N_1 on clean AlN(10-10) was studied in rev-vdW-DF2 (remark: the same calculation in r2SCAN+rVV10 missed its lab check on barriers; assumes that the spin changes freely along the path), where its activation energy for adatom hopping along the easiest direction equals 1.777 eV. an isolated Mo adatom on Mo-doped Ru(0001) (25% substitution in the first layer) was studied in r²SCAN+rVV10 (remark: not checked against measurements; the added element's arrangement is assumed), where its activation energy for adatom hopping along the easiest direction equals 0.999 eV. a single Ir adatom on Ir(111) with a 3:1 Ir:Ta mixed surface layer was studied in r²SCAN+rVV10 (remark: not checked against measurements; the program warned about an electronic state; the added element's arrangement is assumed), where its activation energy for adatom hopping along the easiest direction equals 0.601 eV. Mg/Co(0001) (single adatom) was studied in RPBE (remark: the same calculation in r2SCAN+rVV10 missed its lab check on barriers), where its activation energy for adatom hopping along the easiest direction equals 0.030 eV.